Computed values

r2SCAN gives triclinic CuGa₂Se₃S (P1) a Cu magnetic moment of 0.13 μ_B.
HSE06 predicts that orthorhombic Cs₂Li₂HfSe₄ (C222) has a computed E_gap of 3.4 eV.
r2SCAN gives HfCo2Zn (Fm-3m) a heat of formation of -0.2 eV/atom.
r2SCAN gives monoclinic CaV₄S₈ (Cm) a spontaneous magnetization of 0.26 T.
r2SCAN predicts that YSc3 (Pmmn) has an Y magnetic moment of 0.31 μ_B.
r2SCAN predicts that triclinic CeHf₇O₁₆ (P1) has a B/G ratio of 2.02, a v_l of 5.95 km s⁻¹, a transverse acoustic velocity of 3.25 km s⁻¹, an average speed of sound of 3.62 km s⁻¹, a T_D of 478 K and a κ_ph,min of 1.4 W/(m K).
r²SCAN+rVV10 shifted to the HSE06 gap predicts that monoclinic Rb₂SmPuTe₄ (P2/m) has a refractive index approximately perpendicular to (001) at a wavelength of 589 nm of 2.43, a n(589 nm) at 6° from the a axis of 2.77 and a refractive index for 589 nm light polarised parallel to the b-axis of 2.83.
r²SCAN+rVV10 gives C12H12ClCuN4O4S4 (P-1) a mean Cu Bader volume of 12.8 Å³, a mean C Bader volume of 9.7 Å³, a mean O Bader volume of 16.9 Å³, a mean N Bader volume of 19.0 Å³, a mean H Bader volume of 5.9 Å³ and a mean S Bader volume of 23.3 Å³.
r2SCAN gives HgPt2Se3 (P-3m1) a heat of formation of -0.4 eV/atom.
r²SCAN+rVV10 shifted to the HSE06 gap predicts that rhombohedral CaAgTeBr (R-3m) has an ordinary index n_o at 589 nm (E ⊥ c) of 2.55 and a n_c(589 nm) of 2.58.
r2SCAN gives K2NiH6 (Fm-3m) a Ni–H nearest-neighbor distance of 1.50 Å and a K–H nearest-neighbor distance of 2.84 Å.
r²SCAN + spin-orbit coupling gives rhombohedral LaRh(BO₃)₂ (R-3) a spin splitting ΔE_VB of 0.00 meV, a linear spin-splitting coefficient for holes of 0.00 eV Å, an energy separation of the spin-split conduction bands of 0.00 meV and a conduction-band spin-splitting coefficient α of 0.00 eV Å.